formula & symmetry & system & functional & remark & result \\
\hline
zirconium(IV) oxide & P4_2/nmc & rhenium on the zirconium site & G₀W₀@r2SCAN + r2SCAN relaxation energies & spin-orbit coupling matters here, and is left out; less sure for a partly filled d or f shell; the host's gap may be too narrow; not converged with the cell's size; not checked against measurements & (+3/+2) charge transition level above the VBM 2.12 eV; acceptor ionization energy (0/-1) 4.75 eV \\
the gas-phase dissociative ionization e⁻ + VH3 → VH2⁺ (rearranged) + H + 2 e⁻ & - & - & CCSD(T)//ωB97X-D3(BJ) & not checked against measurements & minimum energy thermochemically required for the reaction at 0 K 9.18 eV \\